{"compound": "unsupported 8-cation-layer Hf0.5Zr0.5O2 (112) slab cleaved from the tetragonal P42/nmc phase", "system": "1 HCl adsorbed on each side of the slab per 37 Å² cell, Hf and Zr on alternating planes, indexed to a 3.6 × 3.6 × 5.2 Å bulk cell", "method": "r²SCAN+rVV10", "remark": "not checked against measurements; it may have no barrier to the lower form; sensitive to the arrangement of H; only metastable", "cation layer 7–8 spacing change vs. bulk (layer 1 on the higher-E_vac side) [%]": -7.0}